Computed values

* In-Ga-Zn oxide (amorphous, 5:1:6 metal atomic ratio), Zn atom (bonded to 4 O; 3.80 Å from the defect) at an O vacancy (charge 0; the missing O was bonded to 1 In, 1 Ga and 2 Zn; nearest metals Ga at 1.7 Å, In at 1.8 Å, Zn at 1.9 Å, Zn at 2.8 Å and Zn at 2.9 Å): HSE06 on r2SCAN geometries (remark: such values missed their lab check; a learned potential made the glass) quadrupole coupling C_Q of ⁶⁷Zn 22.2 MHz
* amorphous InGaZnO4 (cooled at 270 K/ps), Zn atom (bonded to 4 O; 3.84 Å from the defect) at an O vacancy holding two H (charge 0; as two H on metals; the missing O was bonded to 2 In and 2 Ga; nearest metals Ga at 1.8 Å, In at 2.1 Å, Ga at 2.4 Å, In at 2.5 Å and In at 3.6 Å): DFT-r2SCAN (remark: such values missed their lab check; a learned potential made the glass) quadrupole coupling C_Q of ⁶⁷Zn -19.3 MHz, field-gradient asymmetry η 0.85
* amorphous indium zinc oxide with an atomic In:Zn ratio of 1:5, Zn atom (bonded to 4 O; 3.53 Å from the defect) at interstitial H (charge +1; as a hydroxyl; nearest metals Zn at 2.4 Å, In at 2.8 Å, Zn at 2.8 Å, Zn at 2.8 Å and In at 2.9 Å): HSE06 on r2SCAN geometries (remark: such values missed their lab check; a learned potential made the glass; includes a lasting rearrangement of the glass) quadrupole coupling C_Q of ⁶⁷Zn 30.3 MHz
* amorphous indium zinc oxide with an atomic In:Zn ratio of 1:3, Zn atom (bonded to 4 O; 3.58 Å from the defect) at interstitial H (charge -1; as a hydroxyl; nearest metals Zn at 2.4 Å, In at 2.5 Å, Zn at 2.6 Å, In at 2.6 Å and Zn at 2.8 Å): DFT-r2SCAN (remark: such values missed their lab check; a learned potential made the glass; metals trap two of the electrons, and in HSE06 such forms are almost never as stable as charge +1; includes a lasting rearrangement of the glass) quadrupole coupling C_Q of ⁶⁷Zn 44.8 MHz, field-gradient asymmetry η 0.28
* In-Ga-Zn oxide (amorphous, 2:1:3 metal atomic ratio), Zn atom (bonded to 4 O at 1.87 to 2.16 Å), sample 1, generated by quenching, no defect introduced: LAK on r2SCAN geometries (remark: such values missed their lab check; a learned potential made the glass) quadrupole coupling C_Q of ⁶⁷Zn -34.1 MHz
* amorphous In-Zn oxide (In:Zn = 1:1), Zn atom (bonded to 5 O; to 4 O without the defect; 3.95 Å from the defect) at interstitial H (charge -1; as a hydroxyl; nearest metals In at 2.6 Å, In at 2.6 Å, Zn at 2.7 Å, In at 2.7 Å and In at 2.9 Å): LAK on r2SCAN geometries (remark: such values missed their lab check; a learned potential made the glass; it may ionize in a larger cell; metals trap two of the electrons, and in HSE06 such forms are almost never as stable as charge +1) quadrupole coupling C_Q of ⁶⁷Zn 11.0 MHz
* In-Ga-Zn oxide (amorphous, 1:1:2 metal atomic ratio), Zn atom (bonded to 4 O; 3.62 Å from the defect) at an O vacancy (charge 0; the missing O was bonded to 2 In and 2 Zn; nearest metals Zn at 1.7 Å, In at 2.0 Å, In at 2.1 Å, Zn at 2.4 Å and In at 3.2 Å): DFT-r2SCAN (remark: such values missed their lab check; a learned potential made the glass; the sign means little, as η is near 1) quadrupole coupling C_Q of ⁶⁷Zn -17.2 MHz, field-gradient asymmetry η 0.95
* In-Ga-Zn oxide (amorphous, 1:3:6 metal atomic ratio), Zn atom (bonded to 5 O; 3.66 Å from the defect) at interstitial H (charge -1; as H on metal; nearest metals Zn at 1.6 Å, Zn at 1.7 Å, Ga at 2.3 Å, Zn at 2.8 Å and In at 3.1 Å): HSE06 on r2SCAN geometries (remark: such values missed their lab check; a learned potential made the glass; usually not the lowest form at this charge) quadrupole coupling C_Q of ⁶⁷Zn -7.6 MHz
* In-Ga-Zn oxide (amorphous, 2:2:1 metal atomic ratio), Zn atom (bonded to 4 O and 1 H; to 4 O without the defect; 1.68 Å from the defect) at interstitial H (charge -1; as H on metal; nearest metals Ga at 1.7 Å, Zn at 1.7 Å, In at 3.0 Å, Ga at 3.0 Å and In at 3.2 Å): HSE06 on r2SCAN geometries (remark: such values missed their lab check; a learned potential made the glass; usually not the lowest form at this charge; includes a lasting rearrangement of the glass; the sign means little, as η is near 1) quadrupole coupling C_Q of ⁶⁷Zn -16.3 MHz
* In-Ga-Zn oxide (amorphous, 1:1:4 metal atomic ratio), Zn atom (bonded to 4 O; to 5 O without the defect; 2.58 Å from the defect) at an O vacancy (charge 0; the missing O was bonded to 1 Ga and 3 Zn; nearest metals Zn at 1.5 Å, Ga at 1.6 Å, Zn at 2.2 Å, Zn at 2.6 Å and Zn at 2.8 Å): DFT-r2SCAN (remark: such values missed their lab check; a learned potential made the glass; includes a lasting rearrangement of the glass) quadrupole coupling C_Q of ⁶⁷Zn 30.6 MHz, field-gradient asymmetry η 0.66
* amorphous indium zinc oxide with an atomic In:Zn ratio of 2:1, Zn atom (bonded to 4 O; 3.39 Å from the defect) at interstitial H (charge -1; as H on metal; nearest metals In at 1.8 Å, In at 2.1 Å, In at 2.7 Å, Zn at 3.1 Å and Zn at 3.4 Å): HSE06 on r2SCAN geometries (remark: such values missed their lab check; a learned potential made the glass; usually not the lowest form at this charge) quadrupole coupling C_Q of ⁶⁷Zn 22.1 MHz
* amorphous gallium zinc oxide with an atomic Ga:Zn ratio of 1:1, Zn atom (bonded to 4 O; 2.78 Å from the defect) at an O vacancy (charge +2; the missing O was bonded to 1 Ga and 3 Zn; nearest metals Ga at 2.5 Å, Zn at 2.6 Å, Zn at 2.7 Å, Zn at 2.8 Å and Ga at 3.6 Å): LAK on r2SCAN geometries (remark: such values missed their lab check; a learned potential made the glass; includes a lasting rearrangement of the glass) quadrupole coupling C_Q of ⁶⁷Zn 22.6 MHz
* amorphous gallium zinc oxide with an atomic Ga:Zn ratio of 1:5, Zn atom (bonded to 4 O; 2.67 Å from the defect) at interstitial H (charge +1; as a hydroxyl; nearest metals Zn at 2.4 Å, Zn at 2.6 Å, Zn at 2.6 Å, Zn at 2.6 Å and Zn at 2.7 Å): HSE06 on r2SCAN geometries (remark: such values missed their lab check; a learned potential made the glass) quadrupole coupling C_Q of ⁶⁷Zn -30.1 MHz
* In-Ga-Zn oxide (amorphous, 2:1:2 metal atomic ratio), Zn atom (bonded to 4 O; 3.72 Å from the defect) at interstitial H (charge -1; as H on metal; nearest metals Zn at 1.6 Å, Ga at 1.8 Å, In at 3.0 Å, Zn at 3.5 Å and In at 3.5 Å): LAK on r2SCAN geometries (remark: such values missed their lab check; a learned potential made the glass; usually not the lowest form at this charge; includes a lasting rearrangement of the glass) quadrupole coupling C_Q of ⁶⁷Zn 13.4 MHz
* amorphous In-Ga-Zn oxide (In:Ga:Zn = 3:1:1), Zn atom (neighbours O at 1.93, 1.96, 2.02 and 2.12 Å; nearest metal Zn at 3.10 Å; 2.3 Å from the defect) at an O vacancy (charge +2; the missing O was bonded to 2 In and 2 Zn; nearest metals In at 2.0 Å, Zn at 2.3 Å, Zn at 2.3 Å, In at 3.0 Å and Zn at 3.4 Å): DFT-r2SCAN (remark: such values missed their lab check; a learned potential made the glass; includes a lasting rearrangement of the glass) quadrupole coupling C_Q of ⁶⁷Zn -21.9 MHz, field-gradient asymmetry η 0.61
* In-Ga-Zn oxide (amorphous, 1:3:2 metal atomic ratio), Zn atom (bonded to 4 O; 3.91 Å from the defect) at an O vacancy (charge 0; the missing O was bonded to 1 In, 1 Ga and 1 Zn; nearest metals Zn at 1.5 Å, Ga at 1.6 Å, In at 2.5 Å, Ga at 3.1 Å and Ga at 3.1 Å): DFT-r2SCAN (remark: such values missed their lab check; a learned potential made the glass) quadrupole coupling C_Q of ⁶⁷Zn 16.4 MHz, field-gradient asymmetry η 0.45
* amorphous gallium zinc oxide with an atomic Ga:Zn ratio of 5:1, Zn atom (bonded to 5 O at 2.05 to 2.11 Å), sample 2, generated by quenching, no defect introduced: DFT-r2SCAN (remark: such values missed their lab check; a learned potential made the glass) quadrupole coupling C_Q of ⁶⁷Zn 12.0 MHz, field-gradient asymmetry η 0.56
* amorphous indium zinc oxide with an atomic In:Zn ratio of 1:2, Zn atom (bonded to 4 O at 1.97 to 2.04 Å) (the higher in coupling of 2 such), sample 2, generated by quenching, no defect introduced: LAK on r2SCAN geometries (remark: such values missed their lab check; a learned potential made the glass) quadrupole coupling C_Q of ⁶⁷Zn 10.4 MHz
* amorphous indium zinc oxide with an atomic In:Zn ratio of 5:1, Zn atom (bonded to 4 O at 1.96 to 2.01 Å), sample 1, generated by quenching, no defect introduced: r2SCAN with semicore states (remark: such values missed their lab check; a learned potential made the glass) quadrupole coupling C_Q of ⁶⁷Zn -14.3 MHz
* In-Ga-Zn oxide (amorphous, 2:1:1 metal atomic ratio), Zn atom (bonded to 4 O; 3.53 Å from the defect) at interstitial H (charge -1; as a hydroxyl; nearest metals Zn at 2.4 Å, Zn at 2.5 Å, In at 2.6 Å, In at 2.8 Å and In at 3.0 Å): DFT-r2SCAN (remark: such values missed their lab check; a learned potential made the glass; metals trap two of the electrons, and in HSE06 such forms are almost never as stable as charge +1) quadrupole coupling C_Q of ⁶⁷Zn -13.4 MHz, field-gradient asymmetry η 0.09